Simulation summary

Calculations on TlPmGeCl6 (P-31c) with r2SCAN+rVV10 shifted to the HSE06 gap (remark: 4f levels left out) yield an energy at which direct absorption first reaches 1 per micrometre of 4.66 eV, a calculated energy difference ΔE (absorption onset minus band gap) of 0.21 eV, an energy at which direct absorption first reaches 10 per micrometre of 4.77 eV, a direct optical absorption coefficient α at λ = 589 nm of 0.00 per μm and a limiting efficiency of a 0.5-micrometre-thick solar cell based on the direct absorption spectrum of 0.0 %.